DFT results

We ran r2SCAN on Al4 C5 Hf2 (space group No. 166) and found that its average imaginary part of the interband relative permittivity (800–2500 nm) is 5.8. We ran r2SCAN on BaRh2Si2 (space group Fddd) and found that its first-neighbor distance r(Rh–Si) is 2.34 Å and its first-neighbor distance r(Ba–Si) is 3.45 Å. When Ca2 Ge3 Pt1 (space group No. 69) is calculated with r2SCAN, the average imaginary part of the interband relative permittivity (800–2500 nm) is 20. We ran r2SCAN on Ag1 Al2 Pr1 (space group No. 166) and found that its Pr 5d PDOS at EF (states/eV/Pr atom) is 1.11, its Ag 4d PDOS at EF (states/eV/Ag atom) is 0.071 and its Al 3p PDOS at EF (states/eV/Al atom) is 0.37.